DFT results

We ran HLE17 on CsTbS2 in R-3m and found that its net magnetic moment μ is 1.50 μB/atom.
We ran HSE06 hybrid DFT on CrRu2Ga2 in I4/mmm and found that its net magnetic moment μ is 0.46 μB/atom.